Simulation summary

| Formula | Case | Method | Remark | Result |
|---|---|---|---|---|
| amorphous indium zinc oxide with an atomic In:Zn ratio of 2:1 | In atom (bonded to 6 O at 2.08 to 2.41 Å) (the higher in coupling of 2 such), melt-quench model no. 7, without defects | r2SCAN with semicore states | such values missed their lab check, which had only other elements; a learned potential made the glass | QCC C_Q for In-115 -228 MHz |
| non-crystalline In–Ga–Zn oxide with [In]:[Ga]:[Zn] = 2:3:1 | In atom (bonded to 6 O; 3.92 Å from the defect) at an O vacancy with one H 2.9 Å away (charge -1; as H on metal; the missing O was bonded to 2 In and 2 Ga; the metals nearest to the vacant site are Zn at 0.9 Å, In at 2.2 Å, In at 2.4 Å, Ga at 2.6 Å and Zn at 3.4 Å) | DFT-r2SCAN | such values missed their lab check, which had only other elements; a learned potential made the glass; metals trap two of the electrons, and in HSE06 such forms are almost never as stable as charge +1 | QCC C_Q for In-115 -135 MHz; asymmetry parameter of the nuclear quadrupole interaction 0.62 |